Computed values

CrGaTa₃V₃ (R3)
functional: MACE-MPA-0 (machine-learned potential)
B0: 151 GPa

AuCoK₂O₄ (Amm2)
functional: SevenNet-0+D3(BJ) (machine-learned potential)
B0: 39 GPa